DFT (PBEsol) gives the (110) surface of MnRh5In4 (space group P4/mmm) (8.9 Å thin film) a mean nearest-neighbour (NN) spacing of 2.656 Å, a film thickness measured between the outermost atomic centers of 7.136 Å and a minimum distance between any two atoms of 2.502 Å. r2SCAN meta-GGA predicts that a Sn substitutional on Ga in Na3GaI4 (space group I4/mmm) (site fraction 1/4) has an a-axis lattice constant of 6.530 Å, a unit-cell edge length c of 12.99 Å, an avg. dopant–NN distance (6 neighbors) of 3.307 Å and a relative change in mean atomic volume of 0.660 %. r2SCAN meta-GGA predicts that a neutral vacant Gd site in SrGd2Al2O7 (space group I4/mmm) (48-atom cell, chemical potentials of the pure elements) has a defect formation enthalpy ΔH_f of 13.0 eV. HSE06 hybrid DFT predicts that K3Cl2I (space group P-3m1) has a cell volume per atom of 36 Å³/atom.